| compound | symmetry | case | theory | remark | result |
|---|---|---|---|---|---|
| WSi2 | I4/mmm, No. 139 | nitrogen trapped by the tungsten vacancy, nitrogen with 4 Si in its first coordination shell | r²SCAN | - | vibrational energy ħω of N in the fixed host (lowest of three modes) 56 meV; vibrational energy ħω of N in the fixed host (middle of three modes) 60 meV; vibrational energy ħω of N in the fixed host (highest of three modes) 86 meV |
| RuO2 | P42/mnm, No. 136 | migration of the N interstitial, in its stable configuration N displaces O and occupies its site, at the highest-energy transition state for 3D diffusion, N coordinated by 2 O and 2 Ru | r²SCAN | run without spin, though r2SCAN would give the crystal moments | vibrational energy ħω of N in the fixed host (lower of two modes across the path) 59 meV; vibrational energy ħω of N in the fixed host (higher of two modes across the path) 81 meV |
| IrO2 | P42/mnm, No. 136 | migration of the N interstitial, in its stable configuration N displaces O and occupies its site, at the highest-energy transition state for 3D diffusion, N coordinated by 2 O and 2 Ir | r²SCAN | - | vibrational energy ħω of N in the fixed host (lower of two modes across the path) 63 meV; vibrational energy ħω of N in the fixed host (higher of two modes across the path) 78 meV |